Relaxed structures from a DFT study of Au on Nb's site at the 1/2⟨111⟩ edge dislocation in Nb (Im-3m)

They can include metastable forms and reference structures, such as a clean host or a free molecule. Learned potentials proposed many of the starting structures, and made any amorphous part.

The defect in the dipole's cell (AuNb413), relaxed in PBEsol with the first 233 atoms held:
414
Lattice="32.6508 0 0 0.5205 27.8185 -2.6723 0 0 8.0168" pbc="T T T"
Nb 3.41 17.716 -1.375
Nb 6.192 17.789 -1.361
Nb 11.879 22.409 -1.353
Nb 14.924 26.809 -1.356
Nb 11.954 26.943 -1.353
Nb 9.033 27.004 -1.351
Nb 8.995 17.804 -1.336
Nb 11.789 17.762 -1.32
Nb 3.279 22.367 -1.34
Nb 6.155 22.422 -1.344
Nb 9.017 22.437 -1.348
Nb 3.171 26.859 -1.346
Nb 6.121 26.969 -1.348
Nb 3.302 5.685 -0.053
Nb 6.39 5.885 -0.086
Nb 30.233 0.993 -0.014
Nb 0.581 1.146 -0.026
Nb 15.481 1.141 0.003
Nb 3.584 1.307 -0.032
Nb 12.477 1.31 0.004
Nb 6.557 1.438 -0.029
Nb 9.505 1.443 -0.002
Nb 21.5 5.403 -0.008
Nb 24.36 5.384 -0.013
Nb 27.224 5.407 -0.016
Nb 18.624 5.462 0.002
Nb 30.104 5.469 -0.021
Nb 0.351 5.561 -0.037
Nb 15.724 5.557 0.021
Nb 12.765 5.692 0.037
Nb 16.091 10.279 -0.03
Nb 32.67 10.267 0.012
Nb 2.693 10.448 0
Nb 13.425 10.468 -0.014
Nb 5.356 10.669 -0.003
Nb 10.761 10.688 -0.009
Nb 8.059 10.792 -0.005
Nb 2.559 15.285 -0.034
Nb 13.566 15.306 0.016
Nb 5.293 15.411 -0.029
Nb 10.831 15.423 0.014
Nb 8.061 15.461 -0.008
Nb 5.227 20.105 -0.019
Nb 8.063 20.132 -0.009
Nb 10.899 20.116 -0.001
Nb 2.25 24.59 0.007
Nb 13.863 24.626 -0.031
Nb 5.172 24.683 -0.001
Nb 8.065 24.728 -0.011
Nb 10.952 24.707 -0.021
Nb 9.659 5.895 0.06
Nb 4.67 8.166 1.25
Nb 7.227 8.385 1.241
Nb 20.5 3.145 1.339
Nb 23.394 3.094 1.328
Nb 26.281 3.11 1.319
Nb 17.57 3.249 1.349
Nb 29.187 3.184 1.31
Nb 32.135 3.3 1.299
Nb 2.482 3.455 1.286
Nb 5.515 3.633 1.29
Nb 8.533 3.694 1.328
Nb 20.587 7.726 1.312
Nb 23.418 7.691 1.316
Nb 26.255 7.699 1.328
Nb 29.085 7.746 1.334
Nb 17.778 7.8 1.318
Nb 31.895 7.833 1.331
Nb 15.009 7.916 1.344
Nb 2.006 7.959 1.305
Nb 1.711 12.812 1.332
Nb 4.395 12.996 1.317
Nb 12.624 12.958 1.338
Nb 7.131 13.103 1.322
Nb 9.905 13.091 1.343
Nb 4.333 17.747 1.3
Nb 7.125 17.8 1.319
Nb 9.928 17.796 1.343
Nb 4.239 22.39 1.33
Nb 7.11 22.431 1.327
Nb 9.97 22.432 1.323
Nb 12.837 22.391 1.317
Nb 1.178 26.762 1.334
Nb 4.16 26.903 1.324
Nb 12.938 26.906 1.319
Nb 7.095 26.991 1.324
Nb 10.002 26.994 1.32
Nb 14.587 3.4 1.363
Nb 11.556 3.588 1.361
Nb 12.324 8.103 1.392
Nb 9.76 8.363 1.449
Nb 12.713 17.734 1.354
Nb 1.583 1.199 2.643
Nb 4.579 1.356 2.639
Nb 7.54 1.46 2.65
Nb 31.067 5.497 2.647
Nb 1.327 5.598 2.631
Nb 4.307 5.744 2.611
Nb 7.445 5.911 2.619
Nb 16.988 10.227 2.637
Nb 3.465 15.334 2.638
Nb 6.213 15.436 2.649
Nb 3.344 20.066 2.65
Nb 11.918 24.685 2.648
Nb 31.23 1.042 2.654
Nb 16.484 1.085 2.673
Nb 13.477 1.254 2.675
Nb 10.491 1.409 2.674
Nb 19.585 5.438 2.669
Nb 22.454 5.392 2.662
Nb 25.314 5.388 2.658
Nb 28.182 5.424 2.655
Nb 16.697 5.521 2.687
Nb 13.761 5.641 2.702
Nb 10.708 5.841 2.738
Nb 0.913 10.322 2.68
Nb 14.311 10.4 2.653
Nb 3.578 10.52 2.668
Nb 11.655 10.622 2.663
Nb 6.257 10.727 2.669
Nb 8.96 10.781 2.669
Nb 11.748 15.392 2.689
Nb 8.987 15.458 2.673
Nb 6.172 20.118 2.656
Nb 9.008 20.131 2.667
Nb 11.842 20.102 2.672
Nb 3.228 24.626 2.676
Nb 6.139 24.705 2.668
Nb 9.026 24.729 2.659
Nb 5.519 8.267 3.889
Nb 21.468 3.121 4.008
Nb 24.356 3.092 3.997
Nb 27.246 3.13 3.988
Nb 18.552 3.208 4.018
Nb 30.165 3.218 3.98
Nb 0.478 3.348 3.967
Nb 15.587 3.345 4.031
Nb 3.492 3.516 3.958
Nb 12.568 3.525 4.036
Nb 6.523 3.672 3.973
Nb 9.539 3.677 4.014
Nb 21.529 7.71 3.985
Nb 24.364 7.689 3.992
Nb 27.2 7.711 4.003
Nb 18.711 7.77 3.987
Nb 30.025 7.771 4.008
Nb 0.172 7.871 3.996
Nb 15.926 7.873 4.006
Nb 2.905 8.016 3.965
Nb 13.208 8.029 4.043
Nb 8.07 8.384 3.988
Nb 2.602 12.876 4
Nb 13.518 12.897 4.004
Nb 5.299 13.046 3.986
Nb 8.057 13.111 4.001
Nb 10.819 13.059 4.019
Nb 5.261 17.772 3.977
Nb 8.06 17.805 4
Nb 10.86 17.782 4.021
Nb 5.198 22.408 4.001
Nb 8.063 22.436 3.999
Nb 10.923 22.423 3.994
Nb 2.176 26.812 4.002
Nb 5.144 26.94 3.997
Nb 13.928 26.86 3.991
Nb 8.065 27.003 3.995
Nb 10.976 26.972 3.992
Nb 10.613 8.295 4.126
Nb 17.484 1.03 5.343
Nb 32.231 1.093 5.322
Nb 14.479 1.197 5.348
Nb 2.585 1.254 5.315
Nb 5.571 1.402 5.312
Nb 11.483 1.362 5.349
Nb 8.523 1.462 5.334
Nb 20.543 5.418 5.339
Nb 23.407 5.386 5.333
Nb 26.268 5.395 5.329
Nb 29.142 5.445 5.326
Nb 32.032 5.528 5.313
Nb 2.31 5.639 5.299
Nb 5.342 5.82 5.266
Nb 15.199 10.337 5.321
Nb 1.804 10.383 5.349
Nb 12.541 10.544 5.335
Nb 4.464 10.599 5.34
Nb 9.86 10.743 5.339
Nb 7.158 10.771 5.339
Nb 4.376 15.377 5.312
Nb 7.136 15.454 5.328
Nb 4.285 20.088 5.324
Nb 7.117 20.128 5.332
Nb 9.954 20.126 5.343
Nb 12.782 20.083 5.344
Nb 4.203 24.656 5.346
Nb 7.102 24.72 5.337
Nb 9.988 24.722 5.328
Nb 12.888 24.658 5.317
Nb 17.661 5.49 5.352
Nb 14.746 5.596 5.37
Nb 11.752 5.76 5.393
Nb 8.58 5.912 5.356
Nb 31.768 10.217 5.36
Nb 9.91 15.445 5.353
Nb 12.66 15.353 5.362
Nb 31.147 3.257 6.648
Nb 1.477 3.4 6.634
Nb 4.504 3.579 6.631
Nb 3.794 8.084 6.621
Nb 6.368 8.347 6.551
Nb 22.432 3.104 6.676
Nb 25.318 3.097 6.667
Nb 19.529 3.174 6.687
Nb 28.215 3.155 6.657
Nb 16.581 3.294 6.699
Nb 13.58 3.459 6.709
Nb 10.547 3.64 6.699
Nb 7.53 3.692 6.659
Nb 19.647 7.746 6.658
Nb 22.473 7.699 6.658
Nb 25.31 7.691 6.669
Nb 28.143 7.726 6.677
Nb 16.848 7.834 6.669
Nb 30.961 7.8 6.679
Nb 1.093 7.912 6.66
Nb 14.101 7.968 6.701
Nb 8.903 8.386 6.742
Nb 14.409 12.833 6.669
Nb 3.497 12.938 6.667
Nb 11.725 13.014 6.689
Nb 6.211 13.083 6.66
Nb 8.982 13.107 6.681
Nb 11.458 8.194 6.768
Nb 25.29 17.022 -1.375
Nb 27.976 17.226 -1.364
Nb 30.647 17.417 -1.372
Nb 0.674 17.583 -1.378
Nb 23.81 21.853 -1.367
Nb 20.621 22.094 -1.395
Nb 17.648 22.248 -1.382
Nb 14.752 22.343 -1.362
Nb 20.94 26.467 -1.366
Nb 17.934 26.645 -1.362
Nb 22.561 17.107 -1.345
Nb 19.911 17.313 -1.339
Nb 17.241 17.5 -1.331
Nb 14.541 17.655 -1.318
Nb 27.133 21.999 -1.302
Nb 30.143 22.177 -1.325
Nb 33.048 22.285 -1.334
Nb 23.893 26.342 -1.349
Nb 26.83 26.393 -1.323
Nb 29.818 26.552 -1.326
Nb 32.829 26.714 -1.334
Nb 21.77 19.601 -0.116
Nb 24.352 0.808 -0.008
Nb 21.444 0.852 -0.005
Nb 27.265 0.866 -0.01
Nb 18.486 0.978 -0.003
Nb 21.574 10.049 -0.038
Nb 24.371 10.018 -0.018
Nb 27.17 10.044 0.005
Nb 18.807 10.141 -0.041
Nb 29.943 10.133 0.015
Nb 24.379 14.718 -0.019
Nb 21.628 14.793 -0.029
Nb 27.134 14.779 -0.007
Nb 29.836 14.931 -0.019
Nb 18.931 14.953 -0.011
Nb 16.258 15.134 0.003
Nb 32.513 15.11 -0.028
Au 24.387 19.291 -0.023
Nb 19.192 19.823 -0.037
Nb 29.579 19.794 0.008
Nb 32.268 19.933 -0.019
Nb 2.41 20.038 -0.025
Nb 16.503 19.96 -0.008
Nb 13.714 20.059 0
Nb 22.875 24.111 -0.04
Nb 25.879 24.097 0.017
Nb 19.827 24.321 -0.048
Nb 28.925 24.289 0.025
Nb 16.816 24.503 -0.042
Nb 31.939 24.466 0.019
Nb 27.005 19.576 0.084
Nb 20.691 12.447 1.295
Nb 23.449 12.37 1.307
Nb 26.222 12.382 1.334
Nb 28.974 12.475 1.341
Nb 17.979 12.591 1.304
Nb 31.682 12.63 1.339
Nb 15.301 12.77 1.318
Nb 23.475 17.032 1.339
Nb 26.205 17.093 1.308
Nb 20.793 17.249 1.33
Nb 28.86 17.288 1.306
Nb 18.126 17.443 1.343
Nb 31.535 17.474 1.303
Nb 1.583 17.632 1.293
Nb 24.924 21.85 1.329
Nb 21.618 22.021 1.272
Nb 18.615 22.208 1.298
Nb 1.36 22.313 1.336
Nb 15.714 22.316 1.307
Nb 24.871 26.338 1.333
Nb 21.93 26.412 1.308
Nb 18.936 26.589 1.308
Nb 30.818 26.606 1.343
Nb 15.923 26.759 1.313
Nb 15.451 17.608 1.353
Nb 28.129 22.065 1.366
Nb 31.11 22.216 1.355
Nb 27.819 26.441 1.351
Nb 22.704 19.495 2.476
Nb 22.502 10.032 2.64
Nb 19.722 10.099 2.631
Nb 30.729 14.991 2.649
Nb 0.758 15.169 2.642
Nb 20.118 19.751 2.615
Nb 0.546 19.97 2.648
Nb 20.845 24.242 2.631
Nb 17.815 24.446 2.627
Nb 14.84 24.592 2.639
Nb 22.418 0.825 2.668
Nb 25.318 0.816 2.662
Nb 19.48 0.928 2.667
Nb 28.246 0.902 2.661
Nb 25.304 10.018 2.662
Nb 28.099 10.065 2.681
Nb 30.859 10.171 2.687
Nb 22.525 14.723 2.659
Nb 25.298 14.726 2.656
Nb 28.05 14.808 2.664
Nb 19.821 14.892 2.656
Nb 17.147 15.072 2.671
Nb 14.466 15.252 2.684
Nb 27.782 19.64 2.714
Nb 30.449 19.843 2.68
Nb 17.412 19.924 2.663
Nb 14.647 20.031 2.674
Nb 23.884 24.096 2.655
Nb 26.896 24.16 2.688
Nb 29.931 24.35 2.699
Nb 32.931 24.511 2.686
Nb 25.246 19.415 2.754
Nb 22.73 21.919 3.936
Nb 21.606 12.41 3.97
Nb 24.374 12.363 3.989
Nb 27.144 12.402 4.011
Nb 18.877 12.537 3.973
Nb 29.881 12.522 4.014
Nb 16.191 12.708 3.986
Nb 32.576 12.689 4.01
Nb 24.382 17.038 3.99
Nb 21.69 17.173 4.003
Nb 27.078 17.154 3.979
Nb 19.022 17.383 4.008
Nb 29.75 17.356 3.978
Nb 32.424 17.532 3.968
Nb 16.352 17.558 4.022
Nb 2.494 17.675 3.967
Nb 13.63 17.696 4.027
Nb 26.016 21.902 4.049
Nb 19.623 22.146 3.966
Nb 29.132 22.116 4.024
Nb 2.321 22.343 4.004
Nb 16.676 22.281 3.977
Nb 32.084 22.25 4.013
Nb 13.793 22.37 3.988
Nb 22.912 26.369 3.986
Nb 25.851 26.356 4.016
Nb 19.937 26.531 3.978
Nb 28.818 26.5 4.022
Nb 16.928 26.703 3.984
Nb 31.824 26.661 4.013
Nb 23.533 19.423 5.216
Nb 23.386 0.811 5.337
Nb 26.288 0.838 5.335
Nb 20.465 0.887 5.338
Nb 29.236 0.947 5.332
Nb 23.437 10.019 5.319
Nb 26.239 10.03 5.342
Nb 20.646 10.07 5.305
Nb 17.894 10.18 5.307
Nb 23.458 14.731 5.322
Nb 26.234 14.713 5.32
Nb 20.713 14.825 5.318
Nb 28.944 14.872 5.329
Nb 18.04 15.014 5.339
Nb 31.623 15.049 5.319
Nb 1.657 15.23 5.312
Nb 20.997 19.672 5.274
Nb 18.323 19.872 5.308
Nb 31.359 19.896 5.327
Nb 1.475 20.007 5.318
Nb 15.575 19.998 5.343
Nb 24.87 24.09 5.34
Nb 21.857 24.182 5.306
Nb 18.821 24.386 5.294
Nb 15.825 24.549 5.306
Nb 29.026 10.092 5.358
Nb 15.363 15.193 5.352
Nb 28.656 19.72 5.373
Nb 27.908 24.214 5.364
Nb 30.939 24.409 5.366
Nb 1.269 24.554 5.354
Nb 26.074 19.476 5.502
Nb 22.527 12.388 6.646
Nb 19.782 12.488 6.645
Nb 25.299 12.367 6.673
Nb 28.062 12.436 6.688
Nb 17.083 12.648 6.654
Nb 30.783 12.574 6.686
Nb 0.818 12.752 6.68

The defect in the dipole's cell (AuNb413), relaxed in PBEsol with the first 234 atoms held:
414
Lattice="32.6508 0 0 0.5205 27.8185 -2.6723 0 0 8.0168" pbc="T T T"
Nb 6.192 17.789 -1.361
Nb 11.879 22.409 -1.353
Nb 14.924 26.809 -1.356
Nb 11.954 26.943 -1.353
Nb 9.033 27.004 -1.351
Nb 8.995 17.804 -1.336
Nb 11.789 17.762 -1.32
Nb 6.155 22.422 -1.344
Nb 9.017 22.437 -1.348
Nb 3.171 26.859 -1.346
Nb 6.121 26.969 -1.348
Nb 3.302 5.685 -0.053
Nb 6.39 5.885 -0.086
Nb 18.482 0.978 -0.004
Nb 0.581 1.146 -0.026
Nb 15.481 1.141 0.003
Nb 3.584 1.307 -0.032
Nb 12.477 1.31 0.004
Nb 6.557 1.438 -0.029
Nb 9.505 1.443 -0.002
Nb 21.5 5.403 -0.008
Nb 24.36 5.384 -0.013
Nb 27.224 5.407 -0.016
Nb 18.624 5.462 0.002
Nb 30.104 5.469 -0.021
Nb 0.351 5.561 -0.037
Nb 15.724 5.557 0.021
Nb 12.765 5.692 0.037
Nb 16.091 10.279 -0.03
Nb 32.67 10.267 0.012
Nb 2.693 10.448 0
Nb 13.425 10.468 -0.014
Nb 5.356 10.669 -0.003
Nb 10.761 10.688 -0.009
Nb 8.059 10.792 -0.005
Nb 13.566 15.306 0.016
Nb 5.293 15.411 -0.029
Nb 10.831 15.423 0.014
Nb 8.061 15.461 -0.008
Nb 5.227 20.105 -0.019
Nb 8.063 20.132 -0.009
Nb 10.899 20.116 -0.001
Nb 13.72 20.061 -0.001
Nb 13.863 24.626 -0.031
Nb 5.172 24.683 -0.001
Nb 8.065 24.728 -0.011
Nb 10.952 24.707 -0.021
Nb 9.659 5.895 0.06
Nb 4.67 8.166 1.25
Nb 7.227 8.385 1.241
Nb 20.5 3.145 1.339
Nb 23.394 3.094 1.328
Nb 26.281 3.11 1.319
Nb 17.57 3.249 1.349
Nb 29.187 3.184 1.31
Nb 32.135 3.3 1.299
Nb 2.482 3.455 1.286
Nb 5.515 3.633 1.29
Nb 8.533 3.694 1.328
Nb 20.587 7.726 1.312
Nb 23.418 7.691 1.316
Nb 26.255 7.699 1.328
Nb 29.085 7.746 1.334
Nb 17.778 7.8 1.318
Nb 31.895 7.833 1.331
Nb 15.009 7.916 1.344
Nb 2.006 7.959 1.305
Nb 15.299 12.77 1.318
Nb 4.395 12.996 1.317
Nb 12.624 12.958 1.338
Nb 7.131 13.103 1.322
Nb 9.905 13.091 1.343
Nb 4.333 17.747 1.3
Nb 7.125 17.8 1.319
Nb 9.928 17.796 1.343
Nb 4.239 22.39 1.33
Nb 7.11 22.431 1.327
Nb 9.97 22.432 1.323
Nb 12.837 22.391 1.317
Nb 1.178 26.762 1.334
Nb 15.924 26.755 1.314
Nb 4.16 26.903 1.324
Nb 12.938 26.906 1.319
Nb 7.095 26.991 1.324
Nb 10.002 26.994 1.32
Nb 14.587 3.4 1.363
Nb 11.556 3.588 1.361
Nb 12.324 8.103 1.392
Nb 9.76 8.363 1.449
Nb 12.713 17.734 1.354
Nb 1.583 1.199 2.643
Nb 4.579 1.356 2.639
Nb 7.54 1.46 2.65
Nb 31.067 5.497 2.647
Nb 1.327 5.598 2.631
Nb 4.307 5.744 2.611
Nb 7.445 5.911 2.619
Nb 16.988 10.227 2.637
Nb 3.465 15.334 2.638
Nb 6.213 15.436 2.649
Nb 14.843 24.587 2.638
Nb 11.918 24.685 2.648
Nb 31.23 1.042 2.654
Nb 16.484 1.085 2.673
Nb 13.477 1.254 2.675
Nb 10.491 1.409 2.674
Nb 19.585 5.438 2.669
Nb 22.454 5.392 2.662
Nb 25.314 5.388 2.658
Nb 28.182 5.424 2.655
Nb 16.697 5.521 2.687
Nb 13.761 5.641 2.702
Nb 10.708 5.841 2.738
Nb 0.913 10.322 2.68
Nb 14.311 10.4 2.653
Nb 3.578 10.52 2.668
Nb 11.655 10.622 2.663
Nb 6.257 10.727 2.669
Nb 8.96 10.781 2.669
Nb 14.467 15.253 2.684
Nb 11.748 15.392 2.689
Nb 8.987 15.458 2.673
Nb 6.172 20.118 2.656
Nb 9.008 20.131 2.667
Nb 11.842 20.102 2.672
Nb 3.228 24.626 2.676
Nb 6.139 24.705 2.668
Nb 9.026 24.729 2.659
Nb 5.519 8.267 3.889
Nb 21.468 3.121 4.008
Nb 24.356 3.092 3.997
Nb 27.246 3.13 3.988
Nb 18.552 3.208 4.018
Nb 30.165 3.218 3.98
Nb 0.478 3.348 3.967
Nb 15.587 3.345 4.031
Nb 3.492 3.516 3.958
Nb 12.568 3.525 4.036
Nb 6.523 3.672 3.973
Nb 9.539 3.677 4.014
Nb 21.529 7.71 3.985
Nb 24.364 7.689 3.992
Nb 27.2 7.711 4.003
Nb 18.711 7.77 3.987
Nb 30.025 7.771 4.008
Nb 0.172 7.871 3.996
Nb 15.926 7.873 4.006
Nb 2.905 8.016 3.965
Nb 13.208 8.029 4.043
Nb 8.07 8.384 3.988
Nb 2.602 12.876 4
Nb 13.518 12.897 4.004
Nb 5.299 13.046 3.986
Nb 8.057 13.111 4.001
Nb 10.819 13.059 4.019
Nb 13.632 17.699 4.026
Nb 5.261 17.772 3.977
Nb 8.06 17.805 4
Nb 10.86 17.782 4.021
Nb 5.198 22.408 4.001
Nb 8.063 22.436 3.999
Nb 10.923 22.423 3.994
Nb 13.797 22.369 3.985
Nb 2.176 26.812 4.002
Nb 5.144 26.94 3.997
Nb 13.928 26.86 3.991
Nb 8.065 27.003 3.995
Nb 10.976 26.972 3.992
Nb 10.613 8.295 4.126
Nb 17.484 1.03 5.343
Nb 32.231 1.093 5.322
Nb 14.479 1.197 5.348
Nb 2.585 1.254 5.315
Nb 5.571 1.402 5.312
Nb 11.483 1.362 5.349
Nb 8.523 1.462 5.334
Nb 20.543 5.418 5.339
Nb 23.407 5.386 5.333
Nb 26.268 5.395 5.329
Nb 29.142 5.445 5.326
Nb 32.032 5.528 5.313
Nb 2.31 5.639 5.299
Nb 5.342 5.82 5.266
Nb 17.893 10.18 5.306
Nb 15.199 10.337 5.321
Nb 1.804 10.383 5.349
Nb 12.541 10.544 5.335
Nb 4.464 10.599 5.34
Nb 9.86 10.743 5.339
Nb 7.158 10.771 5.339
Nb 4.376 15.377 5.312
Nb 7.136 15.454 5.328
Nb 4.285 20.088 5.324
Nb 7.117 20.128 5.332
Nb 9.954 20.126 5.343
Nb 12.782 20.083 5.344
Nb 4.203 24.656 5.346
Nb 7.102 24.72 5.337
Nb 9.988 24.722 5.328
Nb 12.888 24.658 5.317
Nb 17.661 5.49 5.352
Nb 14.746 5.596 5.37
Nb 11.752 5.76 5.393
Nb 8.58 5.912 5.356
Nb 9.91 15.445 5.353
Nb 12.66 15.353 5.362
Nb 31.147 3.257 6.648
Nb 1.477 3.4 6.634
Nb 4.504 3.579 6.631
Nb 3.794 8.084 6.621
Nb 6.368 8.347 6.551
Nb 22.432 3.104 6.676
Nb 25.318 3.097 6.667
Nb 19.529 3.174 6.687
Nb 28.215 3.155 6.657
Nb 16.581 3.294 6.699
Nb 13.58 3.459 6.709
Nb 10.547 3.64 6.699
Nb 7.53 3.692 6.659
Nb 19.647 7.746 6.658
Nb 22.473 7.699 6.658
Nb 25.31 7.691 6.669
Nb 28.143 7.726 6.677
Nb 16.848 7.834 6.669
Nb 30.961 7.8 6.679
Nb 1.093 7.912 6.66
Nb 14.101 7.968 6.701
Nb 8.903 8.386 6.742
Nb 14.409 12.833 6.669
Nb 3.497 12.938 6.667
Nb 11.725 13.014 6.689
Nb 6.211 13.083 6.66
Nb 8.982 13.107 6.681
Nb 11.458 8.194 6.768
Nb 25.292 17.044 -1.351
Nb 27.984 17.198 -1.363
Nb 30.652 17.412 -1.367
Nb 0.68 17.582 -1.378
Nb 3.414 17.714 -1.377
Nb 23.738 21.891 -1.392
Nb 20.603 22.098 -1.382
Nb 17.644 22.241 -1.372
Nb 14.753 22.341 -1.362
Nb 23.894 26.352 -1.362
Nb 20.93 26.485 -1.37
Nb 17.925 26.65 -1.363
Nb 22.598 17.134 -1.341
Nb 19.92 17.324 -1.339
Nb 17.254 17.505 -1.327
Nb 14.546 17.656 -1.319
Nb 27.019 21.939 -1.292
Nb 30.107 22.161 -1.324
Nb 33.049 22.288 -1.335
Nb 3.281 22.371 -1.343
Nb 26.834 26.379 -1.333
Nb 29.811 26.545 -1.327
Nb 32.821 26.711 -1.336
Nb 24.415 19.417 -0.092
Nb 21.878 19.603 -0.091
Nb 19.815 24.332 -0.052
Nb 24.357 0.808 -0.013
Nb 21.446 0.856 -0.009
Nb 27.266 0.862 -0.015
Nb 30.227 0.99 -0.017
Nb 21.572 10.048 -0.035
Nb 24.369 10.015 -0.017
Nb 27.169 10.044 0.005
Nb 18.805 10.14 -0.039
Nb 29.945 10.126 0.017
Nb 24.376 14.724 -0.013
Nb 27.145 14.739 -0.017
Nb 21.619 14.786 -0.024
Nb 29.846 14.922 -0.015
Nb 18.936 14.958 -0.008
Nb 16.26 15.136 0.003
Nb 32.521 15.105 -0.027
Nb 2.561 15.283 -0.034
Nb 19.234 19.819 -0.046
Nb 29.563 19.776 0.018
Nb 32.284 19.94 -0.023
Nb 2.412 20.041 -0.028
Nb 16.504 19.957 -0.007
Nb 22.851 24.147 -0.035
Nb 25.862 24.107 -0.004
Nb 28.899 24.262 0.017
Nb 16.811 24.501 -0.043
Nb 31.926 24.458 0.017
Nb 2.249 24.594 0.005
Nb 26.965 19.521 0.162
Nb 23.446 12.374 1.311
Nb 26.218 12.38 1.338
Nb 20.691 12.451 1.303
Nb 28.973 12.471 1.349
Nb 17.979 12.593 1.306
Nb 31.683 12.627 1.342
Nb 1.711 12.811 1.333
Nb 26.199 17.05 1.301
Nb 23.468 17.08 1.331
Nb 20.811 17.255 1.333
Nb 28.879 17.278 1.311
Nb 18.142 17.445 1.339
Nb 31.55 17.471 1.299
Nb 1.586 17.631 1.293
Nb 24.86 21.863 1.333
Nb 21.618 22.038 1.272
Nb 18.622 22.204 1.286
Nb 31.112 22.22 1.342
Nb 1.36 22.32 1.335
Nb 15.715 22.309 1.305
Nb 24.875 26.341 1.322
Nb 21.928 26.428 1.302
Nb 27.817 26.428 1.344
Nb 18.931 26.592 1.308
Nb 30.814 26.601 1.342
Nb 15.453 17.609 1.352
Nb 28.116 22.041 1.372
Nb 22.663 19.549 2.546
Nb 22.502 10.032 2.64
Nb 19.723 10.106 2.632
Nb 22.537 14.763 2.65
Nb 0.761 15.167 2.643
Nb 20.102 19.766 2.626
Nb 0.547 19.975 2.65
Nb 3.349 20.067 2.648
Nb 23.864 24.094 2.635
Nb 20.821 24.271 2.622
Nb 17.804 24.453 2.625
Nb 22.421 0.83 2.663
Nb 25.324 0.817 2.659
Nb 19.477 0.934 2.666
Nb 28.247 0.899 2.659
Nb 25.302 10.021 2.663
Nb 28.098 10.065 2.684
Nb 30.858 10.172 2.689
Nb 25.295 14.722 2.664
Nb 28.043 14.815 2.671
Nb 19.83 14.9 2.66
Nb 30.737 14.985 2.653
Nb 17.154 15.077 2.671
Au 25.283 19.298 2.682
Nb 27.901 19.631 2.745
Nb 30.493 19.847 2.673
Nb 17.43 19.916 2.658
Nb 14.649 20.029 2.67
Nb 26.867 24.121 2.691
Nb 29.917 24.338 2.694
Nb 32.926 24.512 2.686
Nb 22.607 21.983 3.949
Nb 21.603 12.417 3.973
Nb 24.369 12.364 3.99
Nb 27.14 12.402 4.015
Nb 18.879 12.54 3.975
Nb 29.881 12.517 4.017
Nb 16.192 12.711 3.986
Nb 32.578 12.687 4.011
Nb 24.385 17.015 4.014
Nb 27.111 17.127 3.985
Nb 21.697 17.2 4.004
Nb 29.762 17.344 3.979
Nb 19.026 17.387 4.012
Nb 32.44 17.528 3.973
Nb 16.358 17.559 4.021
Nb 2.499 17.676 3.966
Nb 25.952 21.855 4.024
Nb 29.115 22.114 4.036
Nb 19.589 22.164 3.965
Nb 2.322 22.346 4.005
Nb 16.68 22.279 3.974
Nb 32.079 22.258 4.023
Nb 25.853 26.348 4.004
Nb 22.917 26.382 3.977
Nb 19.932 26.538 3.978
Nb 28.809 26.481 4.017
Nb 16.921 26.706 3.983
Nb 31.815 26.656 4.01
Nb 23.597 19.459 5.16
Nb 23.392 0.813 5.335
Nb 26.293 0.833 5.33
Nb 20.465 0.891 5.337
Nb 29.232 0.94 5.33
Nb 23.433 10.023 5.319
Nb 26.236 10.026 5.343
Nb 20.643 10.07 5.306
Nb 23.438 14.704 5.34
Nb 26.215 14.74 5.337
Nb 20.723 14.845 5.328
Nb 28.956 14.851 5.338
Nb 18.043 15.016 5.34
Nb 31.627 15.047 5.321
Nb 1.659 15.226 5.313
Nb 21.02 19.69 5.273
Nb 18.333 19.877 5.327
Nb 31.366 19.892 5.345
Nb 1.48 20.009 5.317
Nb 15.58 19.996 5.342
Nb 24.873 24.088 5.328
Nb 21.838 24.197 5.302
Nb 18.805 24.395 5.296
Nb 15.822 24.549 5.307
Nb 29.022 10.092 5.359
Nb 31.768 10.216 5.36
Nb 15.365 15.197 5.352
Nb 28.676 19.701 5.373
Nb 27.889 24.199 5.361
Nb 30.923 24.4 5.368
Nb 1.265 24.555 5.354
Nb 26.135 19.436 5.458
Nb 22.522 12.388 6.65
Nb 19.781 12.492 6.647
Nb 25.295 12.366 6.673
Nb 28.059 12.429 6.691
Nb 17.085 12.65 6.655
Nb 30.785 12.569 6.689
Nb 0.82 12.748 6.681
